Computed values

[hybrid DFT (HSE06)] Cd2 Hg1 Te3 (P3m1), substitutional Zn on the Cd site (ZnCd) (site 4 of 4), 1 of 12 replaced: theoretical widest gap near the Fermi level = 0.785 eV, theoretical gap between filled and empty levels = 0.785 eV
[optB88-vdW] CaMgAgGaSe4 (I-4): hole mass (harmonic mean over directions) = 1.988 m_e
[DFT (r2SCAN)] Hf1 Ni1 Sc1 (Pnma), (001) surface plane, film 15.3 angstroms in thickness: surface energy = 1.83 J/m²
[DFT-LDA] Al2 P1 Sb1 (I-42d) (remark: doubtful: it includes the strain energy of another functional's geometry): energy of mixing from AlP and AlSb in the P42/mnm structure = 63.77 meV/atom
[mBEEF] Hg3 Se2 Te1 (Cc), (010) surface plane, film 13.3 angstroms in thickness (remark: doubtful: it includes the strain energy of another functional's geometry): surface energy = 0.12 J/m²
[DFT (PBEsol)] Ta2Pd9Au (P4/mmm), neutral Pd vacancy (site 1 of 4), 24-atom cell, from the pure elements (remark: doubtful): formation energy = 1.56 eV
[DFT (r2SCAN)] Co1 Cu2 Pt1 (I-4m2), (100) surface plane, film 3.7 angstroms in thickness: work function = 4.83 eV
[HISS] C1 Fe1 Hf1 Ru2 (P4/mmm), neutral interstitial N atom (N_i), 30-atom simulation cell: density of states within about 0.4 eV of the Fermi level = 0.169 states/eV per atom